First-principles data

Task: estimate the EAM (force field) result for the Ag-Al compound AgAl₄ in R3̄m, No. 166.
Answer: volume 16.6 Å³ per atom

Q: What does PBEsol give for LiTiPdAl in F-43m?
A: The volume is 14.1 Å³ per atom.

Task: estimate the SevenNet-l3i5 (machine-learned potential) result for the calcium zinc silicide CaZnSi in I4₁md, No. 109.
Answer: volume 21.6 Å³ per atom

Q: What does PBEsol give for the scandium gallium nitride ScGaN₂ in Pmc2₁, No. 26?
A: The volume is 12.7 Å³ per atom.